First-principles data

At the DFT (r2SCAN) level, CoIrTiZr [F-43m, cubic] shows a ΔH_f of -0.64 eV per atom.
At the r2SCAN+U+rVV10 level, AsF₂Mn [Pm, monoclinic] shows a ΔH_f of -2.00 eV per atom.
At the r2SCAN+rVV10 level, C24H40FeN2O4 [P-1] shows a ΔH_f of -0.25 eV per atom.
According to DFT (r2SCAN), AmBaO₈P₂ [C2/c, monoclinic] has a ΔH_f of -2.90 eV per atom.
At the r2SCAN+rVV10 level, Ca11MgSb9 [Iba2] shows a ΔH_f of -1.17 eV per atom.
According to r2SCAN+U, CoMnO₃ [C2/m, monoclinic] has a ΔH_f of -1.59 eV per atom.
According to r2SCAN+rVV10, C₁₄H₁₀CoN₈O₂ [C2/m, monoclinic] has a ΔH_f of 0.07 eV per atom.
At the r2SCAN+rVV10 level, F₃HTl₂ [Immm, orthorhombic] shows a ΔH_f of -1.83 eV per atom.
According to DFT (r2SCAN), Ag₂AlLa₄Zn [R-3m, rhombohedral] has a ΔH_f of -0.29 eV per atom.
According to r2SCAN+rVV10, La6P3Se2S [C2/m] has a ΔH_f of -2.15 eV per atom.
According to r2SCAN+U, Yb2CuGe4O12 [P-1] has a ΔH_f of -2.25 eV per atom.
According to r2SCAN+rVV10, Na4USe5 [I4/m] has a ΔH_f of -1.29 eV per atom.
At the DFT (r2SCAN) level, Cu₃Y₅ [P4/mmm, tetragonal] shows a ΔH_f of -0.14 eV per atom.
At the DFT (r2SCAN) level, Ac₃O₉Rh₂Sc [P-3m1, trigonal] shows a ΔH_f of -2.81 eV per atom.
According to r2SCAN+rVV10, BrI₅Sr₃ [P2/m, monoclinic] has a ΔH_f of -1.98 eV per atom.
At the r2SCAN+U level, MnO₃Ti [Cmcm, orthorhombic] shows a ΔH_f of -2.75 eV per atom. In experiments on MnO3Ti (hexagonal, R-3), the formation enthalpy is -1359 kJ/mol (298 K).